| compound | system | method | remark | result |
|---|---|---|---|---|
| Lu-doped polar orthorhombic HfO2 (Pca2₁) with Lu on 6.25% of cation sites and charge-compensating vacancies on 1.56% of O sites | (001) film, in-plane biaxial strain -2%, a single quasi-random Hf30Lu2O63 configuration | HSE06 on r2SCAN+rVV10 geometries | not checked against measurements | theoretical band gap (counting any defect levels) 4.92 eV |
| Ca-Sn co-doped wurtzite GaN with 8.33% Ca and 8.33% Sn on the cation sites | zero external stress, single Ga40Ca4Sn4N48 SQS cell, concerted ferroelectric switching via layered hexagonal geometry | HSE06 on r2SCAN+rVV10 geometries | - | theoretical band gap (at the transition state) 2.06 eV |
| orthorhombic antipolar ZrO2 (space group No. 61, Pbca) containing sodium on 6.25% of its cation sites and charge-balancing oxygen vacancies on 4.69% of its O sites | zero pressure, one Zr30Na2O61 SQS | HSE06 on r2SCAN+rVV10 geometries | not checked against measurements | theoretical band gap (counting any defect levels) 5.27 eV |
| rock salt GaN with Li on 8.33% of the cation sites and Ti on 16.7% of the cation sites | stress-free, one quasi-random Ga36Ti8Li4N48 cell | HSE06 on r2SCAN+rVV10 geometries | this method missed its lab check | theoretical band gap (counting any defect levels) 2.37 eV |
| ZB ZnO containing 16.7% calcium (cation basis) | zero pressure, one Zn40Ca8O48 SQS | HSE06 on r2SCAN+rVV10 geometries | this method missed its lab check | theoretical band gap (counting any defect levels) 2.88 eV |
| ZrO2 in the monoclinic P21/c structure, Sr content 3.12% of cation sites, oxygen-vacancy content 1.56% compensating and 3.12% uncompensated, per oxygen site | zero pressure, one Zr31SrO61 SQS | HSE06 on r2SCAN+rVV10 geometries | not checked against measurements | theoretical band gap (counting any defect levels) 1.40 eV |
| tetragonal (P42/nmc) ZrO2:N,Cl with anion-site concentrations of 1.56% N and 1.56% Cl | fully relaxed Zr32O62NCl supercell | DFT-LDA | not checked against measurements | theoretical band gap (counting any defect levels) 3.69 eV |
| antipolar orthorhombic (Pbca) HfO2 with Gd on 6.25% of the cation sites and compensating vacancies on 1.56% of the O sites | clamped to the polar phase's (111) plane at -2% biaxial strain, in its own lowest orientation, one quasi-random Hf30Gd2O63 cell | HSE06 on r2SCAN+rVV10 geometries | not checked against measurements; 4f levels left out | theoretical band gap (counting any defect levels) 5.57 eV |